Simulation summary

We ran r2SCAN on r2SCAN+rVV10 geometries on 2H-WSe2:Re (P63/mmc, [Re] = 5.0×10²⁰ cm⁻³, 3.12% of W sites) (bulk van der Waals crystal, ordered neutral dopants, lattice fixed at undoped-host r2SCAN+rVV10 values, mm2 (C2v) site, without spin-orbit coupling) (remark: not checked against measurements; another form is close in energy, and other methods may prefer it) and found that its theoretical mean energy of the majority-spin Re d level in the gap (above the valence band edge) is 0.85 eV, its theoretical bottom of the majority-spin Re d level in the gap (above the valence band edge) is 0.78 eV, its theoretical top of the majority-spin Re d level in the gap (above the valence band edge) is 0.92 eV, its filling of the majority-spin Re d level in the gap is 99 % and its share on Re of the majority-spin Re d level in the gap is 31 %.